La<sub>3</sub>Cu<sub>3</sub>Bi<sub>4</sub> (No. 220), (411) face by r²SCAN -> specific surface energy 0.95 J/m^2
Sc<sub>5</sub>S<sub>4</sub>Cl<sub>2</sub> (No. 166) by r²SCAN -> K<sub>0</sub> 39 GPa
Cs<sub>5</sub>V<sub>2</sub>Se<sub>6</sub> (No. 12) by GGA-PBEsol -> K<sub>0</sub> 9 GPa
MnFe<sub>2</sub>O<sub>5</sub> (No. 15) by r2SCAN+U -> largest local moment 3.83 μ_B, net magnetization 0.00 T, energy of the lowest non-ferromagnetic order relative to the ferromagnetic state -120 meV per magnetic atom
ZrTiNb<sub>2</sub>O<sub>6</sub>N<sub>2</sub> (No. 2) by r²SCAN -> K<sub>0</sub> 180 GPa
Mg<sub>7</sub>Ge<sub>2</sub>Bi<sub>2</sub> (No. 166) by HSE06 -> atomic volume 24.4 Å3/atom
Sb<sub>4</sub>TeSe<sub>5</sub> (No. 11), (20-1) face by r2SCAN+rVV10 -> specific surface energy 0.27 J/m^2
HfGe<sub>4</sub>S<sub>6</sub> (No. 2) by r²SCAN -> electronic dielectric permittivity ε<sub>el</sub> (r2SCAN meta-GGA) 9.43